Simulation summary

hafnium(IV) oxide (#29), pair made of a F substitutional on O and a Zr substitutional on Hf by HSE => pairing energy (F_O^• + Zr_Hf^× ⇌ (F_O–Zr_Hf)^•, isolated defects minus complex) 0.00 eV, pairing energy (F_O^× + Zr_Hf^× ⇌ (F_O–Zr_Hf)^×, isolated defects minus complex) 0.33 eV
sapphire (aluminum(III) oxide), pair made of a Ca substitutional on Al and a Zn substitutional on Al by r²SCAN (remark: the host may rearrange around Ca_Al–Zn_Al(+1)) => pairing energy (Ca_Al^• + Zn_Al^× ⇌ (Ca_Al–Zn_Al)^•, isolated defects minus complex) 0.43 eV